DFT results

BaCaMnSe3 (Cmcm)
functional: r²SCAN + SOC
orbital moment per Mn atom for M ∥ [1 0.11 0]: 0.019 μB
orbital moment per Mn atom for M ∥ [1 −0.82 0]: 0.017 μB

1T-VSeS
functional: r²SCAN + SOC
Se orbital magnetic moment (spin quantization axis along c): 0.005 μB
Se orbital moment for magnetization along the a axis: 0.011 μB

MnPd7As2Te2 (I4/mmm, No. 139)
functional: r²SCAN + SOC
Mn orbital magnetic moment (spin quantization axis along c): 0.014 μB
Mn orbital moment for magnetization along the a axis: 0.012 μB

FePt6Cu5 (Immm)
functional: r²SCAN + SOC
μ_orb of Fe (spins ∥ b): 0.074 μB
Fe orbital moment for magnetization along the a axis: 0.064 μB

Zr5Mn (P4/mmm, No. 123)
functional: r²SCAN + SOC
Mn orbital magnetic moment (spin quantization axis along c): -0.015 μB
Mn orbital moment for magnetization along the a axis: -0.003 μB

CaMnRhSi2 (I-4m2)
functional: r²SCAN + SOC
Mn orbital magnetic moment (spin quantization axis along c): 0.021 μB
Rh orbital magnetic moment (spin quantization axis along c): 0.022 μB
Mn orbital moment for magnetization along the a axis: 0.026 μB
Rh orbital moment for magnetization along the a axis: 0.002 μB

delafossite CuFeO2
functional: r²SCAN + SOC
m_orb(Fe) for M ∥ [1 2 −4]: 0.024 μB
Fe orbital moment for magnetization along the a axis: 0.017 μB

CrN (P-6m2, No. 187)
functional: r²SCAN + SOC
Cr orbital magnetic moment (spin quantization axis along c): -0.012 μB

MnPd6Sb (P4/mmm, No. 123)
functional: r²SCAN + SOC
Mn orbital moment for magnetization along the a axis: 0.017 μB
Mn orbital magnetic moment (spin quantization axis along c): 0.016 μB

MnCo2Al4 (R-3m)
functional: r²SCAN + SOC
Mn orbital magnetic moment (spin quantization axis along c): 0.021 μB
Mn orbital moment for magnetization along the a axis: 0.018 μB

Cr2NiIr (P4/mmm, No. 123)
functional: r²SCAN + SOC
Cr orbital magnetic moment (spin quantization axis along c): -0.005 μB
Cr orbital moment for magnetization along the a axis: 0.010 μB

Ni3RuPt (P-1, No. 2)
functional: r²SCAN + SOC
orbital moment per Ru atom for M ∥ [1 0.14 −0.21]: 0.049 μB
orbital moment per Pt atom for M ∥ [1 0.14 −0.21]: 0.042 μB
orbital moment per Ru atom for M ∥ [−0.08 1 0]: 0.029 μB
orbital moment per Pt atom for M ∥ [−0.08 1 0]: 0.081 μB

FeCo3Al2 (P4/mmm, No. 123)
functional: r²SCAN + SOC
Fe orbital magnetic moment (spin quantization axis along c): 0.049 μB
Fe orbital moment for magnetization along the a axis: 0.045 μB

ScMnCoB2 (I-4m2, No. 119)
functional: r²SCAN + SOC
Mn orbital magnetic moment (spin quantization axis along c): 0.013 μB
Mn orbital moment for magnetization along the a axis: 0.012 μB

La3Co2Zn4 (C2/m, No. 12)
functional: r²SCAN + SOC
orbital moment per Co atom for M ∥ [−0.27 0 1]: 0.087 μB
m_orb(Co) for M ∥ [403]: 0.086 μB

Hf3Mn3Ge2Si (P-62m)
functional: r²SCAN + SOC
Hf orbital magnetic moment (spin quantization axis along c): -0.039 μB
Mn orbital magnetic moment (spin quantization axis along c): 0.019 μB
Ge orbital magnetic moment (spin quantization axis along c): -0.002 μB
Si orbital magnetic moment (spin quantization axis along c): -0.001 μB
Hf orbital moment for magnetization along the a axis: -0.033 μB
Mn orbital moment for magnetization along the a axis: 0.018 μB

Ni2Pt3 (R-3m, No. 166)
functional: r²SCAN + SOC
Ni orbital magnetic moment (spin quantization axis along c): 0.045 μB
Ni orbital moment for magnetization along the a axis: 0.014 μB

Mn2PdN (R-3m)
functional: r²SCAN + SOC
orbital moment per Mn atom for M ∥ [0.50 1 −0.01]: 0.002 μB
Mn orbital moment for magnetization along the a axis: 0.004 μB

MnRuGe (P-62m, No. 189)
functional: r²SCAN + SOC
Mn orbital magnetic moment (spin quantization axis along c): 0.022 μB
Ru orbital magnetic moment (spin quantization axis along c): 0.009 μB
Mn orbital moment for magnetization along the a axis: 0.024 μB
Ru orbital moment for magnetization along the a axis: 0.007 μB

GdSeF (P4/nmm, No. 129)
functional: r²SCAN + SOC
orbital moment per Gd atom for M ∥ [0 0.35 1]: 0.018 μB
Gd orbital moment for magnetization along the a axis: 0.017 μB

Sr6YFe(BO3)6 (R-3, No. 148)
functional: r²SCAN + SOC
Fe orbital magnetic moment (spin quantization axis along c): 0.015 μB
Fe orbital moment for magnetization along the a axis: 0.015 μB

TaCoPd2 (Amm2, No. 38)
functional: r²SCAN + SOC
orbital moment per Co atom for M ∥ [0 1 −0.12]: 0.084 μB

BiAlIrO6 (P-31c, No. 163)
functional: r²SCAN + SOC
orbital moment per Ir atom for M ∥ [0.20 0 1]: -0.016 μB
orbital moment per O atom for M ∥ [0.20 0 1]: 0.012 μB
orbital moment per Ir atom for M ∥ [1 0 −0.05]: 0.011 μB
orbital moment per O atom for M ∥ [1 0 −0.05]: 0.009 μB

V5Cr4Fe (P4/mmm)
functional: r²SCAN + SOC
Fe orbital magnetic moment (spin quantization axis along c): 0.040 μB
Fe orbital moment for magnetization along the a axis: 0.039 μB

Mo3CrGa2C2 (P3m1)
functional: r²SCAN + SOC
Cr orbital magnetic moment (spin quantization axis along c): -0.002 μB
Cr orbital moment for magnetization along the a axis: 0.004 μB

Ni2Pt (Cmcm, No. 63)
functional: r²SCAN + SOC
μ_orb of Pt (spins ∥ b): 0.110 μB
Pt orbital magnetic moment (spin quantization axis along c): 0.118 μB

CuVP2S6 (P1, No. 1)
functional: r²SCAN + SOC
orbital moment per V atom for M ∥ [−0.47 0.87 1]: -0.033 μB
orbital moment per V atom for M ∥ [1 −0.43 0.03]: -0.028 μB

La2FeAuC (P4/mmm)
functional: r²SCAN + SOC
Au orbital moment for magnetization along the a axis: -0.004 μB

K2MnF6 (Fm-3m)
functional: r²SCAN + SOC
Mn orbital magnetic moment (spin quantization axis along c): -0.015 μB
Mn orbital moment for magnetization along the a axis: -0.015 μB

Ni3Ir (C2/m, No. 12)
functional: r²SCAN + SOC
orbital moment per Ir atom for M ∥ [0.05 0 1]: 0.067 μB
orbital moment per Ir atom for M ∥ [1 0 0.16]: 0.062 μB

Ni2PdPt (Cmmm)
functional: r²SCAN + SOC
μ_orb of Pd (spins ∥ b): 0.022 μB
μ_orb of Pt (spins ∥ b): 0.083 μB
Ni orbital moment for magnetization along the a axis: 0.047 μB
Pt orbital moment for magnetization along the a axis: 0.086 μB

Rb2MnBr4 (I4/mmm, No. 139)
functional: r²SCAN + SOC
m_orb(Mn) for M ∥ [110]: 0.014 μB
m_orb(Mn) for M ∥ [1 −1 0]: 0.014 μB